loss of one H atom from adsorbed CH3C(CH3)NH to the surface, forming CH3C(CH3)N* and H*, on Al-terminated NiAl(100)
functional: harmonic transition-state theory on rev-vdW-DF2
remark: this method missed its lab check on barriers
log10 of the rate constant of the forward reaction in s⁻¹ at 200 °C: 1.2
log10 of the rate constant of the forward reaction in s⁻¹ at 300 °C: 3.7
log10 of the rate constant of the forward reaction in s⁻¹ at 400 °C: 5.4
common logarithm of the rate constant of the back reaction in s⁻¹ per site, at 300 °C and unit coverages: -0.6
reactive sticking coefficient at 300 °C (log10): 0.0

Si-site P complexed with H in the vicinity of the Si(001)–HfO2 interface, 0.4 Å deep in Si, interface 1, top HfO2/Si(001) interface
functional: HISS
remark: one site in one model; includes a wider rearrangement of the stack; not checked against measurements
energy change on passivation, with atoms exchanged with H2 molecules and the Fermi level at the centre of the silicon band gap (negative if energy is released): 0.60 eV

isolated Pd adatom at a close-packed step edge of Ag(100)
functional: DFT-PBEsol
remark: the same calculation in r2SCAN+rVV10 missed its lab check on barriers
Ea for hopping on the upper terrace: 0.870 eV
activation energy for adatom hopping along the foot of the step: 0.486 eV
Ea for step descent by hopping (initial state at the upper step edge): 1.193 eV
Schwoebel barrier for hopping over the step edge (descent saddle less terrace saddle): 0.306 eV
step-descent barrier by exchange, from the upper step edge: 0.492 eV
saddle-point energy for step descent by exchange relative to the terrace-diffusion saddle point: -0.395 eV

AlN(0001) with 0.75 F per top-layer Al atom, surface Al atom (bonded to F and 3 N; 1.7 Å below the adsorbate-free surface's top heavy atom; one of 5 alike) beside intact adsorbed SiH2Cl2, at a coverage of 1.00/nm²
functional: r2SCAN ΔSCF on r2SCAN+rVV10 geometries
remark: its lab check passed, but had no case like this; the slab has an unscreened polarization field; the slab's own field lowers the top's lines by roughly 0.55 eV against the substrate's; at best metastable, as a reacted form is lower; a bond of the surface opens
Al 2p3/2 relative binding energy (substrate line set to zero): -0.37 eV
initial-state term of ΔEB(Al 2p3/2) relative to the substrate line: -0.80 eV

Ge, copper at a substitutional site, at the measured lattice, charge -2, spin 1/2, about Cs symmetry, nucleus: Cu with 4 Ge at 2.30 to 2.35 Å, part of the defect, 2.35 Å from the atom with the most spin
functional: DFT-HSE06
remark: transition-metal guests' couplings missed their lab check; probably depends on the cell's size; sensitive to the k-mesh; rough, as it's sensitive to the k-mesh; the orbital term is left out, and may be large
dipolar ⁶³Cu hyperfine coupling A_dip (A∥ = A_iso + 2A_dip): 53.1 MHz

IrO2 (P42/mnm), Re migration by the vacancy mechanism, on Ir's site, paired with a vacancy of Ir, rich limits set by the pure elements or spontaneous vacancies, ignoring other compounds
functional: optB86b-vdW on r2SCAN geometries
remark: the same calculation in r2SCAN missed its lab check; a lower path may be missing; diffusion in real samples may be far faster
Q with thermal equilibrium vacancies (Ir-rich limit): 6.89 eV
Q with thermal equilibrium vacancies (O-rich limit): 4.05 eV

amorphous 1:1:4 indium-gallium-zinc oxide, Zn atom (with a share of the trapped electrons; neighbours O at 2.03, 2.14, 2.21 and 2.49 Å; nearest metal Zn at 2.58 Å; 1.62 Å from the defect) at an O vacancy (charge 0; the missing O was bonded to 3 Zn; nearest metals Zn at 1.6 Å, Zn at 1.7 Å, Zn at 2.1 Å, Zn at 3.0 Å and Zn at 3.0 Å)
functional: r2SCAN ΔSCF
remark: not checked against measurements; a learned potential made the glass
Zn 2p XPS binding energy shift vs. the mean over Zn atoms in the defect-free film: -0.11 eV

amorphous oxide of Ga and Zn in the atomic ratio 2:1, O atom (bonded to 2 Ga and 1 Zn; 3.36 Å from the defect) (the lower in shift of 2 such) at an O vacancy with two H 3.4 and 5.8 Å away (charge +2; as one H on metal and a hydroxyl; the missing O was bonded to 2 Ga and 1 Zn; the metals nearest to the vacant site are Ga at 1.7 Å, Ga at 2.0 Å, Zn at 2.2 Å, Ga at 3.3 Å and Zn at 3.4 Å)
functional: DFT-r2SCAN
remark: not checked against measurements; a learned potential made the glass; includes a lasting rearrangement of the glass; without the cell's charged background, about 0.2 eV higher per unit of positive charge; with the core hole its sign may differ
initial-state O 1s core-level binding energy shift relative to the O average in the defect-free film: 0.11 eV
initial-state O 1s core-level binding energy shift relative to the same atom in the defect-free structure: 0.00 eV

bare W(110) surface, Cl atom (bonded to Si) of intact adsorbed Si(nPr)Cl3, at a coverage of 0.88/nm²
functional: r2SCAN ΔSCF on r2SCAN+rVV10 geometries
remark: its lab check passed, but had no case like this; at best metastable, as a reacted form is lower; a charge-transfer final state, so the main line may lie higher
binding energy of the Cl 2p3/2 photoemission line (zero at the Fermi level, calibrated using one measured line): 200.72 eV

amorphous 4:1:1 indium-gallium-zinc oxide, O atom (bonded to 2 In and 1 Ga; 2.71 Å from the defect) at interstitial H (charge +1; as a hydroxyl; nearest metals Ga at 2.3 Å, Ga at 2.6 Å, In at 2.7 Å, Zn at 3.2 Å and In at 3.2 Å)
functional: LAK on r2SCAN geometries
remark: such values missed their lab check; a learned potential made the glass
¹⁷O quadrupolar coupling constant C_Q: 3.19 MHz

missing O atom with 2 F atoms added, near the boundary of monoclinic HfO2(001) on amorphous SiO2, d = 5.9 Å from interface 1 into m-HfO2
functional: DFT-HSE06
remark: one site in one model; involves a charge at which the stack's own anions bond to each other; its depth differs with its charge; this method missed its lab check
+2/+1 transition energy with respect to the valence-band top of monoclinic HfO2: 1.29 eV

scission of Mo(PF3)6* into Mo(PF3)5* and PF3* on Si-terminated MoSi2 (112) in its tetragonal form, precovered with 1.2 N(CH3)2 per nm², in-plane cell area 1.65 nm²
functional: RPBE//rev-vdW-DF2
remark: the reactant is unbound in this method, so this means little
Ea from the adsorbed reactant: 1.52 eV